Computed values

Within r2SCAN with semicore states, an O atom (bonded to 1 In and 2 Ga at 1.87 to 2.07 Å) in amorphous InGaZnO4 (cooled at 3 K/ps) (defect-free, quenched sample 5) (remark: such values missed their lab check; a learned potential made the glass) is found to have a nuclear quadrupole coupling constant C_Q of ¹⁷O of 5.25 MHz.